[r2SCAN+rVV10] bare AlN(0001) with a (2×2) Al adatom reconstruction, neutral Y atom on Al's site, computational cell spanning 1.00 nm^2 (remark: this method missed its lab check; includes a rearrangement of the surface): segregation energy from the fifth atomic layer to an adatom's place (negative if favourable) = -0.50 eV, segregation energy from the fifth atomic layer to the top atomic layer (a site that bears an adatom) (negative if favourable) = -1.40 eV, segregation energy from the fifth atomic layer to the top atomic layer (a threefold site) (negative if favourable) = -3.18 eV, segregation energy to the third atomic layer referenced to the fifth, negative if favourable = -0.04 eV